DFT (r2SCAN) gives Ag5Si [Amm2] a volume of 17 Å³/atom.
DFT (r2SCAN) predicts that Ta3Zr2Fe2 [C2/m] (-1.2% equibiaxial strain in (001)) has a volume of 17 Å³/atom.
vdW-DF2 predicts that BaNbAs2 [P63/mmc] has a volume of 27 Å³/atom.
PET-OMat-S (machine-learned potential) gives Sc2InO [R-3m] (under 3 GPa pressure) a volume of 17 Å³/atom.